DFT results

* C28H16Br4N4 (space group P-1): r²SCAN+rVV10 energy offset between the first and second valence bands 0.02 eV